Calculated properties

PET-OMat-S (machine-learned potential) predicts that Au3 Sn1 Sr4 (Pmm2, no. 25) has a polycrystalline shear modulus in the Voigt-Reuss-Hill approximation of 15.60 GPa, an aggregate Young's modulus Y (VRH) of 40.46 GPa, a Poisson's ratio (Voigt–Reuss–Hill average) of 0.296, a longitudinal acoustic velocity (polycrystalline average) of 2.781 km s⁻¹, a transverse wave speed c_T in a polycrystalline solid of 1.496 km s⁻¹ and a θ_D from the mean sound velocity of 157.4 K.
HSE gives C1 Hf1 N1 W1 (P3m1, no. 156) a computed bandgap of 0.00 eV.
r²SCAN predicts that Ni2 P2 U1 (P4/nmm, no. 129) has a mean atomic volume of 14.4 A^3/atom.
r²SCAN predicts that F4 K1 Sb1 (C2, no. 5) (remark: doubtful: two programs disagree under PBEsol) has a cell parameter a of 7.645 Å, a lattice parameter c of 6.334 Å and a ∠(a, c) of the conventional cell of 107.0 degrees.
MACE-MPA-0 (machine-learned potential) predicts that Ag1 Cu2 In2 Ni3 (R3m, no. 160) has a frequency of the lowest Γ-point optical mode (negative values denote imaginary frequencies) of 59.11 cm^-1.
MACE-MPA-0 (machine-learned potential) predicts that As1 H1 Mg1 Zn1 (R-3m, no. 166) has a ΔH_f of -0.25 eV atom⁻¹.
SevenNet-l3i5 (machine-learned potential) gives C4 Si3 V1 (R3m, no. 160) a frequency of the lowest Γ-point optical mode (negative values denote imaginary frequencies) of 102.6 cm^-1.
GGA-PBEsol gives La5 Sn1 Zn2 (I4/mcm, no. 140) a computed bandgap of 0.00 eV.